Computed values

fully H-covered Si(110) (one terminal H per top Si), Si atom (in C3H9Si; bonded to 3 C, and to Si of the surface) of the adsorbed product of the step Si-H* + SiMe3(NMe2) → Si-SiMe3* + HNMe2, coverage 0.80 per nm² by PBEsol ΔSCF on r²SCAN+rVV10 geometries (remark: its lab check passed, but had no case like this; the product may have lower forms) => core-level Si 2p3/2 binding energy (from the vacuum level of the adsorbate-free surface, calibrated to one measured line) 104.60 eV, core-level Si 2p3/2 binding-energy shift (relative to the substrate's own line) 0.57 eV